DFT results

amorphous HfO2 on amorphous Al2O3, O atom (bonded to 2 Al at 1.70 to 1.76 Å with an angle of 145°; 4.4 Å from the defect's centre; 5.5 Å into the amorphous Al2O3 from the other interface) at an O vacancy (charge 0; 4.2 Å into the amorphous Al2O3 from the interface) in a stack
functional: DFT-HSE06
remark: one small model of the interface
ground-state IAO charge of O: -0.92 e

amorphous Al2O3 on amorphous InGaZn4O7, O atom (bonded to 1 Al at 1.72 Å and 2 Zn at 1.89 to 1.90 Å; bonded to the added Zn; 0.3 Å into the amorphous InGaZn4O7 from the interface) at Zn on Al's site (charge -1; 0.2 Å into the amorphous InGaZn4O7 from the interface) in a stack
functional: DFT-HSE06
remark: one small model of the interface
ground-state IAO charge of O: -1.20 e

amorphous Al₂O₃ film on amorphous SiO₂, O atom (bonded to 1 H at 1.05 Å and 2 Al at 1.77 to 1.81 Å; bonded to the added H; 0.6 Å into the amorphous Al2O3 from the interface) at an O vacancy with added H (charge +3; 0.6 Å into the amorphous Al2O3 from the interface) in a stack
functional: DFT-HSE06
remark: one small model of the interface; includes a wider rearrangement of the stack; atoms move off their sites; the passivant doesn't stay bonded at the defect
ground-state IAO charge of O: -0.82 e

SiO2 on GaN(1-100), O atom (bonded to 1 Si at 1.60 Å and 1 Ga at 1.83 Å with an angle of 126°; 5.1 Å from the defect's centre; 0.9 Å into the amorphous SiO2 from the interface) at an N vacancy (charge -1; 3.4 Å into the GaN from the interface) in a stack
functional: DFT-HSE06
remark: one small model of the interface
ground-state IAO charge of O: -0.86 e

amorphous Al₂O₃ film on amorphous In₃GaZn₂O₈, O atom (bonded to 1 H at 0.99 Å, 1 Al at 1.94 Å and 1 In at 2.27 Å; bonded to the added H; 0.6 Å into the amorphous In3GaZn2O8 from the interface) at an In vacancy with added H (charge 0; 1.7 Å into the amorphous In3GaZn2O8 from the interface) in a stack
functional: DFT-HSE06
remark: one small model of the interface
ground-state IAO charge of O: -0.85 e

amorphous ZrO₂ film on amorphous Al₂O₃, O atom (bonded to 3 Al at 1.78 to 1.95 Å; 2.8 Å from the defect's centre; 2.8 Å into the amorphous Al2O3 from the interface) at an O vacancy (charge 0; 4.2 Å into the amorphous Al2O3 from the interface) in a stack
functional: DFT-HSE06
remark: one small model of the interface
ground-state IAO charge of O: -0.88 e

(110) silicon with HfO₂ over an interlayer of SiO₂, O atom (bonded to 2 Si at 1.57 to 1.59 Å with an angle of 161°; 2.3 Å from the defect's centre; 0.2 Å into the amorphous HfO2 from the SiO2/HfO2 interface nearest the channel's lower face) at interstitial H (charge -1; 0.3 Å into the amorphous HfO2 from the SiO2/HfO2 interface nearest the channel's lower face) in a stack
functional: DFT-HSE06
remark: one small model of the interface
ground-state IAO charge of O: -0.92 e

amorphous HfO₂ film on amorphous InGaZn₄O₇, O atom (bonded to 1 H at 1.00 Å, 1 Zn at 1.99 Å and 1 In at 2.08 Å; bonded to the added H; 2.1 Å into the amorphous InGaZn4O7 from the interface) at N on O's site with added H (charge +6; 4.0 Å into the amorphous InGaZn4O7 from the interface) in a stack
functional: DFT-HSE06
remark: one small model of the interface; includes a wider rearrangement of the stack; an unsure alignment; atoms move off their sites
ground-state IAO charge of O: -0.96 e

Si₄O₅N₂/Si(001) interface, O atom (bonded to 2 Si at 1.62 to 1.64 Å with an angle of 136°; 2.7 Å from the defect's centre; 0.1 Å into the Si from the interface) at interstitial O (charge 0; 0.5 Å into the Si from the interface) in a stack
functional: DFT-HSE06
remark: one small model of the interface
ground-state IAO charge of O: -0.91 e

GeO₂/Ge(001) interface, O atom (bonded to 3 Ge at 1.92 to 2.02 Å; 2.0 Å from the defect's centre; 4.9 Å into the amorphous GeO2 from the interface) at a Ge dangling bond (backed by three O) (charge +1; 4.4 Å into the amorphous GeO2 from the interface) in a stack
functional: DFT-HSE06
remark: one small model of the interface; atoms move off their sites
ground-state IAO charge of O: -0.78 e

Al₂O₃/Al₀.₂₅Ga₀.₇₅N(0001), O atom (bonded to 4 Al at 1.88 to 2.17 Å; 2.4 Å from the defect's centre; 3.2 Å into the amorphous Al2O3 from the interface at the N face (000-1) of Al0.25Ga0.75N) at an O vacancy (charge 0; 1.7 Å into the amorphous Al2O3 from the interface at the N face (000-1) of Al0.25Ga0.75N) in a stack
functional: DFT-HSE06
remark: one small model of the interface; the glass has partly ordered; atoms move off their sites; a bond of the stack has broken
ground-state IAO charge of O: -0.85 e

Al₂O₃/Si(001) interface, O atom (bonded to 1 Si at 1.58 Å and 1 Al at 1.77 Å with an angle of 148°; 3.0 Å from the defect's centre; 0.2 Å into the amorphous Al2O3 from the interface) at a Si dangling bond (backed by two Si and one O) with P in place of the Si (charge -2; 0.5 Å into the Si from the interface) in a stack
functional: DFT-HSE06
remark: one small model of the interface; includes a wider rearrangement of the stack; the defect has rebonded away from its first site
ground-state IAO charge of O: -0.94 e

SiO₂/Si(001) interface, O atom (bonded to 2 Si at 1.62 Å with an angle of 128°; 3.6 Å from the defect's centre; 2.8 Å into the amorphous SiO2 from the interface) at a Si dangling bond (backed by three Si, a model of the Pb1 centre) with Al in place of the Si (charge 0; 0.8 Å into the Si from the interface) in a stack
functional: DFT-HSE06
remark: one small model of the interface
ground-state IAO charge of O: -0.93 e

amorphous Al2O3 on monolayer MoS2, O atom (bonded to 2 Al at 1.73 to 1.76 Å with an angle of 116°; 3.5 Å from the defect's centre; 1.7 Å into the amorphous Al2O3 from the interface) at an O dangling bond (backed by two Al) (charge +1; 0.1 Å into the amorphous Al2O3 from the interface) in a stack
functional: HSE06 on HSE06+D3(BJ) geometries
remark: one small model of the interface; includes a wider rearrangement of the stack; atoms move off their sites; the defect has rebonded away from its first site
ground-state IAO charge of O: -0.96 e